At the r2SCAN+rVV10 level, one N2 molecule in Si28B24N54C8H10 model of amorphous SiBCN with 8 at.% hydrogen (at one cell's lowest site, centred 3.09 Å from the nearest atom of the undisturbed glass, closest contact N to H 2.66 Å, at rest) (remark: the glass is a bond-switching model; bonds of the glass change; for the intact gas, which may also react with the glass; counted from a lower form of the glass) shows a Bader charge of the molecule of -0.04 e, a bond length in the molecule of 1.113 Å, a largest displacement of an atom of the glass of 0.76 Å and a strain energy of the glass of 0.01 eV.